Computed values

| compound | space group | functional | remark | energy of formation [eV/atom] |
|---|---|---|---|---|
| Au₂ScCdSi₂ | P6̄m2 | OFR2 | - | -0.43 |
| NiRh₃Ca₂ | R3̄m | optB88-vdW | doubtful: it includes the strain energy of another functional's geometry | -0.51 |
| In4GaPSb4 | R3m | optB86b-vdW | doubtful: it includes the strain energy of another functional's geometry | -0.06 |
| YInNa₂I₆ | R3 | LDA | doubtful: it includes the strain energy of another functional's geometry | -1.42 |
| CaCs₂O₂ | P3̄m1 | MS2 | doubtful: it includes the strain energy of another functional's geometry | -1.66 |
| Ca4La2AlInO2 | I4/mmm | TM | - | -1.42 |
| SnZn₂Ba₂As | P6̄m2 | TPSS | doubtful: it includes the strain energy of another functional's geometry | -0.61 |
| AlZnAu₂La | I4̄m2 | PET-OMat-S (machine-learned potential) | - | -0.67 |
| TlGa3Al2P6 | P3m1 | LDA | - | -0.34 |
| Co₆NbHfSc₄ | I4/mmm | PBEsol | - | -0.33 |
| IrTaNb₂ | P4₂/mmc | r2SCAN+rVV10+SOC | - | -0.52 |
| IrMn₂Ge | P4/mmm | PET-OMat-S (machine-learned potential) | - | -0.19 |
| Ba₄Si₃O₁₀ | I4/mmm | r2SCAN | - | -2.80 |
| ordered Sc₀.₂Al₀.₈N | I4̄m2 | PET-OMat-S+D3(BJ) (machine-learned potential) | - | -1.53 |
| Zr4MoAl3 | I4/mmm | PBEsol | doubtful: it relaxed to a cell whose proportions differ from the given one's by over 8% | -0.35 |
| Nb₃Ge₂Sn | P3m1 | PET-OMat-S (machine-learned potential) | - | 0.41 |
| InAl₂BNP₃ | Cm | MACE-MPA-0 (machine-learned potential) | - | -0.32 |
| Al₂NiMo | P4/mmm | HSE06 | - | -0.41 |
| SnPb₂SeS₂ | C2/c | HSE06 | - | -0.50 |
| Al₄PBiSb₂ | R3m | r2SCAN | - | -0.24 |
| Tl₂Fr₂I₃Br | Pm | PBEsol | - | -1.20 |
| TaHfSi₂C₄ | P3m1 | PBEsol | - | -0.05 |
| CdBeSSe | P3m1 | PET-OMat-S (machine-learned potential) | - | -0.64 |
| Mo4Al3 | P6/mmm | r2SCAN | - | -0.16 |
| BaSrBi2S5 | Cm | r2SCAN+D3(BJ)-ATM | doubtful: it includes the strain energy of another functional's geometry | -1.33 |
| Ba2Zn4AlGaCd2 | Amm2 | r2SCAN | - | -0.27 |
| Hf2TiN2 | R3m | PET-MAD-S 1.6 (machine-learned potential) | - | -1.49 |
| CoLuH₆ | R3̄m | LDA | - | -0.50 |
| GaInAs₂O₈ | Immm | LDA | - | -1.74 |
| Al₄CuIr₂Ag | P4mm | HSE06 | doubtful: it includes the strain energy of another functional's geometry | -0.62 |
| Au₅PtCr₂ | I4/mmm | r2SCAN | - | -0.10 |
| Zr₄GeC₂As | P6̄m2 | r2SCAN | - | -1.05 |